Calculated properties

## ScRu2Sb [Fm-3m]
r2SCAN results
modulus of rigidity: 115 GPa
Young's modulus: 290 GPa

## Cr6AlSi2B6 [Cmmm]
PBEsol results
modulus of rigidity: 173 GPa
Young's modulus: 428 GPa

## InSn4Sb7 [P-3m1]
r2SCAN+rVV10 results
modulus of rigidity: 25 GPa
Young's modulus: 63 GPa

## Mg3Zn3Mn2Mo7ON14 [P3m1]
r2SCAN results
modulus of rigidity: 138 GPa
Young's modulus: 353 GPa

## GeS [R-3m]
r2SCAN+D4 results
modulus of rigidity: 21 GPa
Young's modulus: 52 GPa

## GdCmCd4 [P6/mmm]
r2SCAN results
modulus of rigidity: 29 GPa
Young's modulus: 74 GPa

## Si2P2S [Cmc21]
r2SCAN+rVV10 results
modulus of rigidity: 41 GPa
Young's modulus: 97 GPa

## KNaMo2O4 [C2/m]
r2SCAN+U results
modulus of rigidity: 57 GPa
Young's modulus: 145 GPa

## CuZnTiO4 [Imma]
r2SCAN results
modulus of rigidity: 61 GPa
Young's modulus: 164 GPa

## Li3Be3As2P [P4/nmm]
r2SCAN results
modulus of rigidity: 40 GPa
Young's modulus: 98 GPa

## Ag6Zn2Si [P-62m]
r2SCAN results
modulus of rigidity: 37 GPa
Young's modulus: 100 GPa

## Mg2HfRh2Ag [P4/mmm]
PBEsol results
modulus of rigidity: 49 GPa
Young's modulus: 129 GPa

## Y4Rh3PtBiTe3 [R3m]
r2SCAN+rVV10 results
modulus of rigidity: 49 GPa
Young's modulus: 126 GPa

## NaGa3SnP4 [P3m1]
r2SCAN+rVV10 results
modulus of rigidity: 39 GPa
Young's modulus: 97 GPa

## RaPo [Fm-3m]
r2SCAN results
modulus of rigidity: 15 GPa
Young's modulus: 37 GPa

## Fe2VF6 [P42/mnm]
r2SCAN+U results
modulus of rigidity: 33 GPa
Young's modulus: 91 GPa

## Ti2Nb2W2Zn [I4mm]
LDA results
modulus of rigidity: 77 GPa
Young's modulus: 203 GPa

## BiMgGaS4 [P4/nnc]
r2SCAN+rVV10 results
modulus of rigidity: 20 GPa
Young's modulus: 51 GPa

## CsZnBi [P63/mmc]
r2SCAN+rVV10 results
modulus of rigidity: 15 GPa
Young's modulus: 38 GPa

## Li2AgTaTe4 [P2/m]
r2SCAN results
modulus of rigidity: 18 GPa
Young's modulus: 47 GPa

## Mg4SnAs2Se3 [I-4m2]
r2SCAN results
modulus of rigidity: 21 GPa
Young's modulus: 55 GPa

## InGa2AlS4 [P3m1]
r2SCAN results
modulus of rigidity: 16 GPa
Young's modulus: 40 GPa

## Na3CaFe2(PO4)3 [R-3c]
r2SCAN+U results
modulus of rigidity: 29 GPa
Young's modulus: 80 GPa

## Y6Ga2O [P21/c]
r2SCAN results
modulus of rigidity: 36 GPa
Young's modulus: 91 GPa